Simulation summary

one Pd atom on free-standing monolayer 1T-SnS2 with one S vacancy in the upper face by HSE06+rVV10 on r2SCAN+rVV10 geometries (remark: not checked against measurements; from below, a trap on the path costs more to leave) => barrier to pass through the sheet from where it lands (from above) 1.20 eV, barrier to pass through the sheet from where it lands (from below) 0.94 eV
one Mg atom on suspended single-layer 1H-NbS2 with two vertically aligned S vacancies, one per face by RPBE on rev-vdW-DF2 geometries (remark: not checked against measurements) => barrier to pass through the sheet from where it lands 1.78 eV
single Ir atom on a suspended 1T-PtSe2 monolayer containing a single Pt vacancy by rev-vdW-DF2 on r2SCAN+rVV10 geometries (remark: not checked against measurements; a trap on the path costs more to leave; from below, a trap on the path costs more to leave; the highest hop lies on one face, not in the crossing; leaving the opening costs more) => barrier to pass through the sheet from where it lands (from above) 0.06 eV, barrier to pass through the sheet from where it lands (from below) 1.56 eV
one iridium atom on an unsupported, defect-free monolayer of 1H-WSe2 by RPBE on r2SCAN+rVV10 geometries (remark: not checked against measurements; a trap on the path costs more to leave) => barrier to pass through the sheet from where it lands 1.71 eV
single platinum adatom on suspended monolayer PtS2 (1T polytype) without defects by HSE06+rVV10 on r2SCAN+rVV10 geometries (remark: not checked against measurements) => barrier to pass through the sheet from where it lands 3.19 eV
one Cu atom on substrate-free monolayer 1H-MoS2 with a Mo-centred vacancy complex that includes all six S neighbours, three from each face by r2SCAN+rVV10 (remark: not checked against measurements; the empty opening is metastable; the atom falls into the opening, which then holds it; leaving the opening costs more) => barrier to pass through the sheet from where it lands 0.00 eV
one Br atom on free-standing monolayer h-BN with a four-atom hole (one N and its three neighbours) whose 6 rim atoms are replaced by O by rev-vdW-DF2 on r2SCAN+rVV10 geometries (remark: r2SCAN+rVV10 missed the one such barrier measured; the atom probably desorbs more easily than it passes; partly strain, at r2SCAN+rVV10's lattice constant) => barrier to pass through the sheet from where it lands 1.68 eV
Pd adatom on a free-standing 1H-MoS2 monolayer with a single top-side S vacancy, biaxially stretched by 2% by HSE06+rVV10 on r2SCAN+rVV10 geometries (remark: not checked against measurements) => barrier to pass through the sheet from where it lands (from above) 4.70 eV, barrier to pass through the sheet from where it lands (from below) 2.64 eV
one Sn atom on free-standing pristine graphene by RPBE on r2SCAN+rVV10 geometries (remark: not checked against measurements) => barrier to pass through the sheet from where it lands 10.35 eV
isolated Re atom on a suspended pristine InSe monolayer by r2SCAN+rVV10 (remark: not checked against measurements; may not be converged; a trap on the path costs more to leave) => barrier to pass through the sheet from where it lands 0.17 eV
one Ga atom on substrate-free monolayer 1H-MoS2 with a Mo-centred vacancy complex that includes all six S neighbours, three from each face by r2SCAN+rVV10 (remark: not checked against measurements; the empty opening is metastable; the atom falls into the opening, which then holds it; leaving the opening costs more) => barrier to pass through the sheet from where it lands 0.00 eV
lone rhodium adatom on suspended monolayer 1H-MoS2 with a molybdenum monovacancy by rev-vdW-DF2 on r2SCAN+rVV10 geometries (remark: not checked against measurements; a trap on the path costs more to leave; assumes that the spin changes freely; leaving the opening costs more) => barrier to pass through the sheet from where it lands 0.07 eV
Ni adatom on free-standing graphene with a divacancy having 4 edge C atoms substituted by O by r2SCAN+rVV10 (remark: not checked against measurements; the atom falls into the opening, which then holds it; a hop in from further out wasn't calculated; leaving the opening costs more) => barrier to pass through the sheet from where it lands 0.00 eV
one Hf atom on suspended single-layer 1H-MoSe2 with two vertically aligned Se vacancies, one per face by RPBE on r2SCAN+rVV10 geometries (remark: not checked against measurements; leaving the opening costs more) => barrier to pass through the sheet from where it lands 2.34 eV
Zn single atom on free-standing graphene with a V_C defect whose 3 nearest-neighbour atoms are substituted by N by rev-vdW-DF2 on r2SCAN+rVV10 geometries (remark: not checked against measurements; leaving the opening costs more) => barrier to pass through the sheet from where it lands 1.31 eV
one Y adatom on free-standing monolayer 1H-MoS2 with three vacant S columns around one ring by rev-vdW-DF2 on r2SCAN+rVV10 geometries (remark: not checked against measurements; leaving the opening costs more) => barrier to pass through the sheet from where it lands 3.11 eV